rhombohedral LiCa$_3$YMg$_3$S$_8$ [R$\bar{3}$m]; r2SCAN meta-GGA; clamped-ion permittivity ε$_∞$ computed with the r2SCAN functional 4.92
Ca2ThBrF5 [R-3m]; r2SCAN meta-GGA; clamped-ion permittivity ε$_∞$ computed with the r2SCAN functional 5.45
beta-vanadium(V) oxide; r2SCAN meta-GGA; clamped-ion permittivity ε$_∞$ computed with the r2SCAN functional 6.01 [experiment: V2O5 (Pmmn): electronic permittivity = 4]
tetragonal Be$_2$GeSiN$_4$ [I$\bar{4}$]; r2SCAN meta-GGA; clamped-ion permittivity ε$_∞$ computed with the r2SCAN functional 4.59
Rb2CuVTe4 [Fddd]; r2SCAN meta-GGA; clamped-ion permittivity ε$_∞$ computed with the r2SCAN functional 7.16
Bi2Ti2O7 [Fd-3m]; r2SCAN meta-GGA; clamped-ion permittivity ε$_∞$ computed with the r2SCAN functional 7.43
cubic Nb$_3$Ir$_4$Al$_2$Sb$_3$ [P$\bar{4}$3m]; r2SCAN meta-GGA; clamped-ion permittivity ε$_∞$ computed with the r2SCAN functional 18.10
Sr3Al2N4 [Pnna]; r2SCAN meta-GGA; clamped-ion permittivity ε$_∞$ computed with the r2SCAN functional 5.02
tetragonal Cu$_2$SiO$_3$ [P$\bar{4}$2m]; r2SCAN meta-GGA; clamped-ion permittivity ε$_∞$ computed with the r2SCAN functional 2.31
monoclinic Sr$_2$Si$_3$O$_8$ [P2$_1$/c]; r2SCAN meta-GGA; clamped-ion permittivity ε$_∞$ computed with the r2SCAN functional 2.60
Mg2SiO4 [Cmc21]; r2SCAN meta-GGA; clamped-ion permittivity ε$_∞$ computed with the r2SCAN functional 3.08
rhombohedral CoAlO$_3$ [R$\bar{3}$]; r2SCAN meta-GGA; clamped-ion permittivity ε$_∞$ computed with the r2SCAN functional 5.53